{"compound": "ordered Cd0.125Mg0.875S0.75Se0.25", "space_group": "P3m1", "method": "MACE-MPA-0 (machine-learned potential)", "Hill-averaged shear modulus GH [GPa]": 17.80, "Hill-averaged Young's modulus [GPa]": 47.91, "C11 [GPa]": 78.51, "C12 [GPa]": 44.60, "C13 [GPa]": 34.62, "C33 [GPa]": 82.84}
{"compound": "Cu5AgSe", "space_group": "P4/mmm", "method": "SevenNet-0 (machine-learned potential)", "Hill-averaged shear modulus GH [GPa]": 25.84, "Hill-averaged Young's modulus [GPa]": 71.19, "C11 [GPa]": 120.4, "C12 [GPa]": 93.20, "C13 [GPa]": 80.78, "C33 [GPa]": 122.3}
{"compound": "Mg6O5Se", "space_group": "C2/m", "method": "r²SCAN", "Hill-averaged shear modulus GH [GPa]": 72.78, "Hill-averaged Young's modulus [GPa]": 183.8, "isotropic Poisson ratio (VRH)": 0.263, "isotropic aggregate VP [km/s]": 7.731, "polycrystalline transverse sound velocity [km/s]": 4.384}
{"compound": "Ba2PBr", "space_group": "R-3m", "method": "SevenNet-l3i5 (machine-learned potential)", "Hill-averaged shear modulus GH [GPa]": 14.29, "Hill-averaged Young's modulus [GPa]": 35.81, "C11 [GPa]": 52.69, "C12 [GPa]": 17.71, "C13 [GPa]": 15.29, "C33 [GPa]": 27.35}
{"compound": "Mn3NbZn8", "space_group": "P3m1", "method": "PET-OMat-S (machine-learned potential)", "Hill-averaged shear modulus GH [GPa]": 52.80, "Hill-averaged Young's modulus [GPa]": 132.3, "C11 [GPa]": 170.8, "C12 [GPa]": 51.98, "C13 [GPa]": 49.09, "C33 [GPa]": 162.0}
{"compound": "WTa3Co7Cu", "space_group": "P3m1", "method": "EAM (force field)", "Hill-averaged shear modulus GH [GPa]": 65.61, "Hill-averaged Young's modulus [GPa]": 177.0, "C11 [GPa]": 293.6, "C12 [GPa]": 146.3, "C13 [GPa]": 143.3, "C33 [GPa]": 306.1}
{"compound": "Ba4SbTe2F", "space_group": "I4/mmm", "method": "r²SCAN", "Hill-averaged shear modulus GH [GPa]": 16.72, "Hill-averaged Young's modulus [GPa]": 41.51, "C11 [GPa]": 71.56, "C12 [GPa]": 8.22, "C13 [GPa]": 8.23}
{"compound": "CoCu4Al2", "space_group": "R-3m", "method": "SevenNet-0 (machine-learned potential)", "Hill-averaged shear modulus GH [GPa]": 39.55, "Hill-averaged Young's modulus [GPa]": 106.9, "C11 [GPa]": 167.2, "C12 [GPa]": 91.38, "C13 [GPa]": 82.06, "C33 [GPa]": 246.8}
{"compound": "YAgO2", "space_group": "R-3m", "method": "r²SCAN", "Hill-averaged shear modulus GH [GPa]": 30.74, "Hill-averaged Young's modulus [GPa]": 84.72, "C11 [GPa]": 179.4, "C12 [GPa]": 62.59, "C13 [GPa]": 79.19}
{"compound": "CaIr2Sn7", "space_group": "I4/mmm", "method": "PET-OMat-S (machine-learned potential)", "Hill-averaged shear modulus GH [GPa]": 24.45, "Hill-averaged Young's modulus [GPa]": 66.51, "C11 [GPa]": 109.8, "C12 [GPa]": 67.81, "C13 [GPa]": 58.67, "C33 [GPa]": 124.7}
{"compound": "Y2Co6Al3B", "space_group": "P-6m2", "method": "MACE-MPA-0 (machine-learned potential)", "Hill-averaged shear modulus GH [GPa]": 61.21, "Hill-averaged Young's modulus [GPa]": 157.0, "C11 [GPa]": 180.9, "C12 [GPa]": 66.03, "C13 [GPa]": 94.52, "C33 [GPa]": 230.6}
{"compound": "LiTiRhGe", "space_group": "F-43m", "system": "on the lattice of LiHfRhGe", "method": "DFT-LDA", "Hill-averaged shear modulus GH [GPa]": 61.16, "Hill-averaged Young's modulus [GPa]": 155.1, "C11 [GPa]": 156.1, "C12 [GPa]": 88.68, "C44 [GPa]": 91.08}
{"compound": "AlTi2NbN4", "space_group": "R3m", "method": "SevenNet-0 (machine-learned potential)", "Hill-averaged shear modulus GH [GPa]": 124.4, "Hill-averaged Young's modulus [GPa]": 324.7, "C11 [GPa]": 437.1, "C12 [GPa]": 204.9, "C13 [GPa]": 201.6, "C33 [GPa]": 410.2}
{"compound": "Sc2Au2Ag3", "space_group": "C2/m", "method": "PET-MAD-S 1.6 (machine-learned potential)", "Hill-averaged shear modulus GH [GPa]": 33.84, "Hill-averaged Young's modulus [GPa]": 90.55, "isotropic Poisson ratio (VRH)": 0.338, "isotropic aggregate VP [km/s]": 3.628, "polycrystalline transverse sound velocity [km/s]": 1.795, "Debye temperature from elastic constants [K]": 227.9}
{"compound": "Fe5Pt4Co", "space_group": "P4/mmm", "method": "PET-OMat-S (machine-learned potential)", "Hill-averaged shear modulus GH [GPa]": 79.02, "Hill-averaged Young's modulus [GPa]": 209.0, "C11 [GPa]": 312.1, "C12 [GPa]": 93.11, "C13 [GPa]": 169.9, "C33 [GPa]": 280.8}
{"compound": "BeCaO2", "space_group": "I-42d", "method": "PET-OMat-S (machine-learned potential)", "Hill-averaged shear modulus GH [GPa]": 39.39, "Hill-averaged Young's modulus [GPa]": 106.3, "C11 [GPa]": 279.0, "C12 [GPa]": 86.92, "C13 [GPa]": 95.34, "C33 [GPa]": 99.66}
{"compound": "MgZrSe2", "space_group": "P63/mmc", "method": "GGA-PBEsol", "Hill-averaged shear modulus GH [GPa]": 53.11, "Hill-averaged Young's modulus [GPa]": 133.2, "C11 [GPa]": 144.2, "C12 [GPa]": 48.81, "C13 [GPa]": 65.95}
{"compound": "InAl2P3", "space_group": "Imm2", "system": "on the lattice of InAl2As3", "method": "r²SCAN", "Hill-averaged shear modulus GH [GPa]": 42.62, "Hill-averaged Young's modulus [GPa]": 99.85, "isotropic Poisson ratio (VRH)": 0.171, "isotropic aggregate VP [km/s]": 6.034, "polycrystalline transverse sound velocity [km/s]": 3.800}
{"compound": "LiFeS2", "space_group": "I-42d", "method": "PET-OMat-S (machine-learned potential)", "Hill-averaged shear modulus GH [GPa]": 11.99, "Hill-averaged Young's modulus [GPa]": 33.14, "C11 [GPa]": 58.47, "C12 [GPa]": 39.71, "C13 [GPa]": 40.79, "C33 [GPa]": 60.69}
{"compound": "NaO2Cl", "space_group": "Cmcm", "method": "vdW-DF2", "Hill-averaged shear modulus GH [GPa]": 9.07, "Hill-averaged Young's modulus [GPa]": 23.97, "isotropic Poisson ratio (VRH)": 0.321, "isotropic aggregate VP [km/s]": 3.831, "polycrystalline transverse sound velocity [km/s]": 1.966}
{"compound": "Hf6MnAs2", "space_group": "P-62m", "method": "PET-OMat-S (machine-learned potential)", "Hill-averaged shear modulus GH [GPa]": 59.01, "Hill-averaged Young's modulus [GPa]": 153.6, "C11 [GPa]": 201.8, "C12 [GPa]": 97.46, "C13 [GPa]": 97.68, "C33 [GPa]": 173.1}
{"compound": "CoAu4Cu5", "space_group": "P3m1", "method": "EAM (force field)", "Hill-averaged shear modulus GH [GPa]": 29.35, "Hill-averaged Young's modulus [GPa]": 82.46, "C11 [GPa]": 184.6, "C12 [GPa]": 137.6, "C13 [GPa]": 109.5, "C33 [GPa]": 215.3}
{"compound": "Nb2AuAl3", "space_group": "R-3m", "method": "GGA-PBEsol", "Hill-averaged shear modulus GH [GPa]": 111.0, "Hill-averaged Young's modulus [GPa]": 272.1, "C11 [GPa]": 301.1, "C12 [GPa]": 79.37, "C13 [GPa]": 96.19, "C33 [GPa]": 348.5}
{"compound": "AuNi2InSn4", "space_group": "P-3m1", "method": "MACE-MPA-0 (machine-learned potential)", "Hill-averaged shear modulus GH [GPa]": 29.96, "Hill-averaged Young's modulus [GPa]": 79.28, "C11 [GPa]": 111.6, "C12 [GPa]": 55.16, "C13 [GPa]": 52.74, "C33 [GPa]": 129.7}